Q: What does optB88-vdW//rev-vdW-DF2 give for the reaction Al(CH3)ClF* → Al(CH3)F* + Cl* on Al-terminated RuAl(100) (remark: the same calculation in rev-vdW-DF2 missed its lab check)?
A: The reaction barrier measured from the adsorbed reactant is 0.56 eV and the energy of the activated complex relative to the reactant in the gas phase is -1.81 eV.

Task: estimate the RPBE//rev-vdW-DF2 result for HCHO* ⟶ CH₂* + O* at the Ni-terminated (100) facet of δ-phase Ni₂Si (lattice constants b < a < c).
Answer: reaction barrier measured from the adsorbed reactant 0.71 eV and energy of the activated complex relative to the reactant in the gas phase 0.27 eV

Q: What does optB88-vdW//rev-vdW-DF2 give for the reaction SiF3N(CH3)2* → N(CH3)2* + SiF3* on Si-terminated C54-TiSi2(111) (remark: the same calculation in rev-vdW-DF2 missed its lab check; the barrier may be too low, as DFT didn't follow the whole path; DFT didn't follow the whole path)?
A: The reaction barrier measured from the adsorbed reactant is 0.65 eV and the energy of the activated complex relative to the reactant in the gas phase is 0.03 eV.

Q: What does optB88-vdW//rev-vdW-DF2 give for Ni(CO)₄* → Ni(CO)₃* + CO* on Si-terminated NiSi₂(111) (remark: the same calculation in rev-vdW-DF2 missed its lab check)?
A: The reaction barrier measured from the adsorbed reactant is 0.51 eV and the energy of the activated complex relative to the reactant in the gas phase is 0.01 eV.

Task: estimate the RPBE//rev-vdW-DF2 result for the reaction WOCl3* → WCl3* + O* on Si-terminated tetragonal WSi2(112) (remark: the surface itself rearranges; the saddle has no imaginary mode on a rigid slab; further bonds break past the saddle).
Answer: reaction barrier measured from the adsorbed reactant 0.21 eV

Q: What does r2SCAN+rVV10//rev-vdW-DF2 give for the reaction Ru(chd)(CO)3* → Ru(cyclo[CH2CHCHCHCHCH])(CO)3* + H* on Ru(10-11) (chd: 1,3-cyclohexadiene) (remark: the same calculation in rev-vdW-DF2 missed its lab check)?
A: The reaction barrier measured from the adsorbed reactant is 0.31 eV and the energy of the activated complex relative to the reactant in the gas phase is -4.91 eV.

Task: estimate the optB88-vdW//rev-vdW-DF2 result for the reaction Rh(CH2CHCH2)3* → Rh(CH2CHCH2)2(CH2CHCH)* + H* on Rh(111) precovered with 3.2 CH2CHCH2 per nm² (1.57 nm² cell) (remark: the same calculation in rev-vdW-DF2 missed its lab check on clean surfaces' barriers).
Answer: reaction barrier measured from the adsorbed reactant 1.16 eV and energy of the activated complex relative to the reactant in the gas phase 0.55 eV

Task: estimate the RPBE//rev-vdW-DF2 result for the reaction SiH2CH2CHCH2* → SiHCH2CHCH2* + H* on Co/Si-terminated CoSi(100) (remark: the top lies below the separated reactants or products).
Answer: reaction barrier measured from the adsorbed reactant 0.19 eV